Formula	Case	Functional	Remark	Activation barrier with respect to the separately adsorbed reactants [eV]
Langmuir–Hinshelwood step cyclo[C(CHC)CHCHCHCHCH](a) + O(a) → cyclo[C(CC)CHCHCHCHCH](a) + OH(a) over Mo(111)	-	optB88-vdW//rev-vdW-DF2	the same calculation in rev-vdW-DF2 missed its lab check	1.63
Al(CH3)2ClI(ads) + TiI3(ads) → Ti(CH3)I3(ads) + Al(CH3)ClI(ads) on Al-terminated γ-TiAl(110)	-	rev-vdW-DF2	this method missed its lab check; the saddle is only one stage's, and another may be higher; the barrier may be too low, as DFT didn't follow the whole path; DFT didn't follow the whole path	0.84
reaction Ru(C2H5)Cp(CO)2* + H* → Ru(C2H5)(CO)2* + CpH* on Ru(0001) precovered with 7.5 H per nm²	1.59 nm² of surface per periodic cell	RPBE//rev-vdW-DF2	a lower path, on which other bonds change too, may exist; DFT didn't follow the whole path	1.72
Langmuir–Hinshelwood step Br* + SiH4* → SiH3* + HBr* over silicon-terminated C49-TiSi2(021) (a < c < b cell)	-	optB88-vdW//rev-vdW-DF2	the same calculation in rev-vdW-DF2 missed its lab check; DFT didn't follow the whole path	0.96
ALD surface step BH3* + Cl* → BH2* + HCl* on Rh(111) with 4.0 nm⁻² of preadsorbed Cl	1.01 nm² of surface per periodic cell	RPBE//rev-vdW-DF2	only an estimate, as no saddle converged; the top lies below the separated reactants or products	0.77
the reaction Ir(MeCp)(chd)* + H* → Ir(chd)* + MeCpH* on Ir(211)	MeCpH: 1-methylcyclopentadiene, chd: 1,3-cyclohexadiene	r2SCAN+rVV10//rev-vdW-DF2	the same calculation in rev-vdW-DF2 missed its lab check; the saddle is only one stage's, and another may be higher; DFT didn't follow the whole path	2.27
conversion of surface-bound Sc(C5H5)2Cl and AlCl2 into surface-bound Sc(C5H5)2 and AlCl3 on the Al3Sc(111) slab with mixed Al/Sc termination	-	RPBE//rev-vdW-DF2	the top lies below the separated reactants or products	0.67
surface reaction Si2H6* + Br* → SiH3SiH2* + HBr* on the Si-terminated (112) surface of tetragonal MoSi2	-	rev-vdW-DF2	this method missed its lab check; a lower path, on which other bonds change too, may exist	1.24